- Ru at the fcc Cu Σ13 (320)[001] symmetric tilt boundary, Cu substitutional site, 1.7 Å off the boundary plane, 1 solute/0.69 nm²: r2SCAN meta-GGA (remark: this method missed its lab check) segregation energy relative to a substitutional site in bulk Cu (negative = favorable segregation) 0.00 eV